DFT results

Within transition-state theory on RPBE//r²SCAN+rVV10, the reaction PH3(g) → PH2* + H* (dissociative adsorption) at the two atoms of one dimer (bare Si and bare Si) on biaxially strained (−1.5%) clean Si(001)-(2×1) (surface supercell of 2.29 nm²) (remark: r2SCAN+rVV10 missed its lab check on barriers) is found to have a log10 r (r in s⁻¹ per free site), from the gas phase at 1 Torr and 600 °C of 2.1, a log10 r (r in s⁻¹ per free site), from the gas phase at 1 Torr and 800 °C of 2.2, a log10 r (r in s⁻¹ per free site), from the gas phase at 1 Torr and 1000 °C of 2.3, a log10(k/s⁻¹) from the adsorbed state at 400 °C of 8.0, a log10(k/s⁻¹) from the adsorbed state at 600 °C of 9.1 and a log10(k/s⁻¹) from the adsorbed state at 800 °C of 9.8.

SiBr4 on the Si/Ti-terminated C54 TiSi2(131) surface (a < b < c setting) was studied in RPBE//rev-vdW-DF2 (remark: the same calculation in rev-vdW-DF2 missed its lab check; a pose with a barely broken bond is lower; some starts fell apart, so it may be short-lived), where its adsorption energy E_ads (negative = bound) equals 0.16 eV and its formation energy relative to HBr(g), SiH4(g) and H2(g) equals -2.47 eV.